Crystal & Space group & System & Method & Result \\
\hline
intermetallic Au₇Pt₂ & P3̄1m, no. 162 & - & DFT (PBEsol) & average DOS within approximately ±0.2 eV of the Fermi level 0.417 states/eV per atom \\
Se₄Te₂Zr₃ & C2/m, no. 12 & - & rev-vdW-DF2 & average DOS within approximately ±0.2 eV of the Fermi level 0.188 states/eV per atom \\
Ba2Cu3 & R-3m & - & DFT (PBEsol) & average DOS within approximately ±0.2 eV of the Fermi level 0.489 states/eV per atom \\
Ti4N3SO & Cm & +1.6% biaxial strain in the (001) plane & OFR2 & average DOS within approximately ±0.2 eV of the Fermi level 0.428 states/eV per atom \\
cobalt iridium silicide CoIr₂Si₄ & C2/m, no. 12 & - & r2SCAN meta-GGA & average DOS within approximately ±0.2 eV of the Fermi level 0.267 states/eV per atom; degree of spin polarisation around E_F 8.66 %; largest local spin magnetic moment μ_spin 0.576 μ_B \\
Ir3Si & I4/mcm & +4.5% biaxial strain in the (001) plane, other dimensions held & MS1 & average DOS within approximately ±0.2 eV of the Fermi level 0.712 states/eV per atom; ΔE vs. the undeformed cell 112.5 meV atom⁻¹; ⟨σ_∥⟩ (tension positive) 26.23 GPa \\
strontium lead copper arsenide SrPbCu₂As₂ & P3̄m1, no. 164 & on the lattice of SrCaCu2As2 & HSE06 hybrid DFT & average DOS within approximately ±0.2 eV of the Fermi level 0.076 states/eV per atom \\
intermetallic Ir₇Co & Fm3̄m, no. 225 & - & LDA (VWN) & average DOS within approximately ±0.2 eV of the Fermi level 1.202 states/eV per atom; largest local spin magnetic moment μ_spin 0.000 μ_B \\
intermetallic Fe₅CoPd₂Ni₂ & P4/mmm, no. 123 & -2% biaxial strain in the (001) plane & r2SCAN meta-GGA & average DOS within approximately ±0.2 eV of the Fermi level 0.602 states/eV per atom; degree of spin polarisation around E_F -56.46 %; largest local spin magnetic moment μ_spin 3.178 μ_B; ⟨σ_∥⟩ (tension positive) -3.778 GPa \\
lanthanum iron nickel oxide La₂FeNiO₆ & R3̄, no. 148 & - & DFT-LDA & average DOS within approximately ±0.2 eV of the Fermi level 0.529 states/eV per atom; degree of spin polarisation around E_F -91.02 % \\
HfRu3C & Pm-3m & -0.8% biaxial strain in the (110) plane & OFR2 & average DOS within approximately ±0.2 eV of the Fermi level 0.281 states/eV per atom; ΔE vs. the undeformed cell 3.180 meV atom⁻¹; ⟨σ_∥⟩ (tension positive) -4.632 GPa \\
CHfNW & P3m1, no. 156 & - & OFR2 & average DOS within approximately ±0.2 eV of the Fermi level 0.325 states/eV per atom \\
molybdenum diselenide (MoSe₂) & P2₁/m, no. 11 & -3.6% biaxial strain in the (001) plane, other dimensions held & r²SCAN+D3(BJ) & average DOS within approximately ±0.2 eV of the Fermi level 0.224 states/eV per atom; ΔE vs. the undeformed cell 42.30 meV atom⁻¹; ⟨σ_∥⟩ (tension positive) -9.198 GPa \\
intermetallic Au₂CuSn & Fm3̄m, no. 225 & at 4 GPa & r2SCAN meta-GGA & average DOS within approximately ±0.2 eV of the Fermi level 0.256 states/eV per atom; mean carrier speed at the Fermi energy 9.995 10⁵ m/s \\
cobalt distannide (CoSn₂) & I4/mcm, no. 140 & - & DFT (PBEsol) & average DOS within approximately ±0.2 eV of the Fermi level 0.479 states/eV per atom \\
Cd2SeTe & P4/nmm & - & SCAN & average DOS within approximately ±0.2 eV of the Fermi level 0.242 states/eV per atom \\